Simulation summary

Within DFT (r2SCAN), an O atom (bonded to 2 In and 1 Ga; 2.73 Å from the defect) at interstitial H (charge +1; as a hydroxyl; nearest metals Ga at 2.4 Å, Zn at 2.6 Å, Ga at 3.2 Å, In at 3.2 Å and Ga at 3.4 Å) in amorphous InGaZnO4 of low density (4.75 g/cm³) (remark: not checked against measurements; a learned potential made the glass; includes a lasting rearrangement of the glass; without the cell's charged background, about 0.2 eV higher per unit of positive charge; with the core hole its sign may differ) is found to have an initial-state O 1s binding-energy shift (relative to its element's mean in the defect-free film) of -0.16 eV and an initial-state O 1s binding-energy shift (relative to the same atom without the defect) of -0.05 eV.